First-principles data

FeSeS (space group Pmn2$_1$, No. 31)
functional: r2SCAN shifted to the HSE06 gap
refractive index at 589 nm (along a): 4.15
refractive index at 589 nm (along b): 4.81
refractive index at 589 nm (along c): 4.45

MgNi3Sn3 (space group R-3)
functional: r²SCAN
mean Bader basin volume (Mg): 5.9 Å³
mean Bader basin volume (Ni): 17.0 Å³
mean Bader basin volume (Sn): 22.9 Å³

ZnCa$_2$BaF$_8$ (space group P-1, No. 2)
functional: r²SCAN
electron density of states mass: 0.60 m_e
effective density of conduction states at 300 K: 1.2e+19 per cm³
distance to the next conduction band: 1.49 eV
hole mass: 6.6 m_e
hole density of states mass: 7.8 m_e
effective density of valence states at 300 K: 5.5e+20 per cm³

K$_2$Co(HPO$_3$)$_2$·2H$_2$O (space group C2/m, No. 12)
functional: r2SCAN+U
Neel temperature: 1.9 K
mean field temperature: 5.0 K
Curie Weiss temperature: -5.1 K
magnon bandwidth: 0.87 meV
fastest magnon speed: 0.60 km/s

PuBi$_2$Na$_3$Te$_6$ (space group C2/m, No. 12)
functional: r2SCAN+rVV10
net magnetic moment: 0.42 μB/atom

DySeO$_3$Cl (space group Pnma, No. 62)
functional: r2SCAN shifted to the HSE06 gap
refractive index at long wavelengths: 1.79
electronic permittivity: 3.20
refractive index at 589 nm: 1.82
birefringence at long wavelengths: 0.094
birefringence at 589 nm: 0.101
Abbe number: 42

Mn5Pd10In4Sb (space group R-3m)
functional: r²SCAN
formation energy: -0.54 eV/atom

MgPd7Au4 (space group P-1)
functional: r²SCAN
mean Bader basin volume (Mg): 5.5 Å³
mean Bader basin volume (Pd): 16.3 Å³
mean Bader basin volume (Au): 17.6 Å³

SnInAg$_2$Se$_4$ (space group Pmn2$_1$, No. 31)
functional: r2SCAN+rVV10
states at Fermi level with spin-orbit coupling: 0.20 per eV per atom

Y2AuAl6Si4 (space group R-3m)
functional: r²SCAN
calculated band gap: 0.00 eV

Cu$_2$CoZr$_3$ (space group Cmmm, No. 65)
functional: r²SCAN
shear modulus: 46.3 GPa
Young's modulus: 124 GPa
Poisson ratio: 0.33
density: 7.44 g/cm³
hydrostatic bulk modulus: 125 GPa
universal anisotropy index: 0.25

Cu$_4$Mg$_2$Y (space group I4/mmm, No. 139)
functional: r²SCAN
interband ε2 (0.5 eV): 63
interband ε2 (0.75 eV): 38
interband ε2 (1 eV): 35
interband ε2 (1.25 eV): 31
interband ε2 (1.5 eV): 25
interband ε2 (2 eV): 10

Ba2Zn(PO4)2 (space group C2/m)
functional: r²SCAN
formation energy: -2.79 eV/atom

Tl2Ag2PuSe4 (space group C2/m)
functional: r2SCAN+rVV10
mean Bader basin volume (Tl): 29.7 Å³
mean Bader basin volume (Ag): 19.1 Å³
mean Bader basin volume (Pu): 19.9 Å³
mean Bader basin volume (Se): 29.3 Å³

Nb$_4$InTe$_8$ (space group Imm2, No. 44)
functional: r2SCAN+rVV10
formation energy: -0.53 eV/atom

monoclinic Tb$_2$O$_3$
functional: r²SCAN
formation energy: -3.85 eV/atom
measured: Tb2O3 (Ia-3): formation enthalpy = -1828.8 kJ/mol (298 K)